Computed values

Na4AgPd3O8 (C2/m)
functional: r2SCAN
mean electron mass: 13.00 electron masses

triclinic C₂₆H₃₆Al₂Cl₆N₂ (P1̄)
functional: r²SCAN + SOC
valence spin splitting: 0.00 meV
valence spin splitting coefficient α: 0.00 eV Å
conduction spin splitting: 0.00 meV
conduction spin splitting coefficient α: 0.00 eV Å

tetragonal Fe₃Ni₁₂Pd (P4/mmm)
functional: r2SCAN
site moments (Pd): 0.19 μB

tetragonal Pd₂Te (I4/mmm)
functional: r2SCAN
states at the Fermi level: 0.48 per eV per atom

BaZn5 (P6/mmm)
functional: r2SCAN
reflectance (450 nm): 72 %
reflectance (550 nm): 67 %
reflectance (633 nm): 63 %
reflectance (650 nm): 63 %

monoclinic Na₃TiCl₆ (P2₁/c)
functional: r²SCAN+U
site moments (Ti): 0.84 μB

monoclinic PdIrSe₄ (P2/m)
functional: r²SCAN+rVV10
calculated band gap: 0.00 eV

InGaAl2Cl8 (P-3m1)
functional: r²SCAN+rVV10
mean Bader basin volume (In): 32.0 Å³
mean Bader basin volume (Ga): 25.2 Å³
mean Bader basin volume (Al): 4.5 Å³
mean Bader basin volume (Cl): 34.8 Å³

tetragonal Ca₃ScZn₄ (P4/mmm)
functional: r2SCAN
plasma frequency: 4.42 eV
rms Fermi velocity: 5.37 ×10⁵ m/s
resistivity times mean free path: 14.3 ×10⁻¹⁶ Ω m²
lowest plasma frequency: 2.92 eV
highest plasma frequency: 5.00 eV
resistivity times mean free path along best axis: 11.6 ×10⁻¹⁶ Ω m²

Rb2CuCoCl6 (C2/m)
functional: r²SCAN+U
electrons per atom (filled shells, Rb 4p): 6.0
band centre from the valence band top (filled shells, Rb 4p): -9.15 eV
electrons per atom (filled shells, Cu 3d): 9.4
band centre from the valence band top (filled shells, Cu 3d): -2.15 eV
electrons per atom (filled shells, Co 3d): 7.2
band centre from the valence band top (filled shells, Co 3d): -3.59 eV

tetragonal Sr₂MgAu₃As₄ (P4̄m2)
functional: r2SCAN
colour CIELAB (L*): 68
colour CIELAB (a*): 2
colour CIELAB (b*): 0.00
colour CIELAB (C*): 2

Sc6PdZn5 (Cmmm)
functional: r2SCAN
states at the Fermi level per eV per atom of its element (Sc 3d): 0.98
states at the Fermi level per eV per atom of its element (Pd 4d): 0.13
states at the Fermi level per eV per atom of its element (Zn 3d): 0.017

Sc2CrZrS6 (R3)
functional: r2SCAN
magnetisation: 0.23 T
spin polarisation at Fermi level: 100 %

rhombohedral PaFeH₆ (R3̄m)
functional: r²SCAN shifted to the HSE06 gap
refractive index at 589 nm (across c): 3.11
refractive index at 589 nm (along c): 3.17

trigonal YCrSbO₆ (P3̄1c)
functional: r²SCAN+U
gap slope with pressure: 0.1 meV/GPa
calculated gap slope with log volume: -0.02 eV
calculated least direct gap slope with log volume: -0.23 eV
log moment slope with log volume: 0.38
hydrostatic bulk modulus: 161 GPa

monoclinic MnPdAs (P2₁/m)
functional: r2SCAN
resistivity times mean free path along worst axis: 39.0 ×10⁻¹⁶ Ω m²

PaPuVO6 (P-31c)
functional: HSE06
calculated least direct gap: 1.41 eV

orthorhombic RbHgBrCl₂ (Cmcm)
functional: r²SCAN+rVV10
calculated band gap: 2.15 eV

monoclinic Ca₃Ga₂Ge₄O₁₄ (C2)
functional: r2SCAN
electron mass (at 11° from the normal to the ab plane): 0.38 m_e
electron mass (along b): 0.40 m_e
electron mass (at 11° from a): 0.41 m_e

orthorhombic Fe₃PdPt₂ (Imma)
functional: r2SCAN
magnetisation: 1.49 T
spin polarisation at Fermi level: -59 %

cubic Fr₂KAmF₆ (Fm3̄m)
functional: r2SCAN
energy above hull: 0.0 meV/atom
density: 6.17 g/cm³
formation energy with spin-orbit coupling: -3.353 eV/atom

orthorhombic Ba₃Zn₉Al₂ (Immm)
functional: r2SCAN
states at the Fermi level: 0.41 per eV per atom

trigonal MnScPaO₆ (P312)
functional: HSE06
calculated band gap: 3.62 eV

monoclinic PbNiSi₂O₆ (C2/c)
functional: HSE06
sizes of the largest moments within atomic spheres (Ni): 1.75 μB

tetragonal SrScPt₂Ga (I4̄m2)
functional: r2SCAN
interband ε2 (0.5 eV): 53
interband ε2 (0.75 eV): 24
interband ε2 (1 eV): 19
interband ε2 (1.25 eV): 21
interband ε2 (1.5 eV): 16
interband ε2 (2 eV): 12

orthorhombic LiCa₂InGe₂ (Pnma)
functional: r2SCAN
shear modulus: 42.3 GPa
Young's modulus: 98.3 GPa
Poisson ratio: 0.16
density: 4.28 g/cm³
hydrostatic bulk modulus: 48.2 GPa
universal anisotropy index: 0.07

tetragonal LuFe₂B₂ (I4/mmm)
functional: r2SCAN
mean interband ε2 from 800 to 2500 nm: 31

orthorhombic TaIrCu (Imm2)
functional: r2SCAN
volume: 14.5 Å³ per atom

Pd6Bi2Te (Immm)
functional: r2SCAN
plasma frequency: 3.94 eV
rms Fermi velocity: 5.15 ×10⁵ m/s
resistivity times mean free path: 19.2 ×10⁻¹⁶ Ω m²
lowest plasma frequency: 3.05 eV
highest plasma frequency: 4.55 eV
resistivity times mean free path along best axis: 15.5 ×10⁻¹⁶ Ω m²

Sr2Au3Bi (Fmmm)
functional: r2SCAN
resistivity times mean free path along worst axis: 599 ×10⁻¹⁶ Ω m²

orthorhombic Zr₄IrCu (Cmmm)
functional: r2SCAN
states at the Fermi level: 0.44 per eV per atom

orthorhombic BaMnO₂Br (Cmcm)
functional: HSE06
calculated least direct gap: 4.78 eV